Au6Ag [P4/mmm], Zn(Ag) defect, substitution level 1/4; DFT (r2SCAN) (remark: doubtful); substitution energy: -0.31 eV
CaCdC2O6 [R-3], Ag(Ca) defect, substitution level 1/4; MACE-MPA-0 (machine-learned potential); substitution energy: 7.14 eV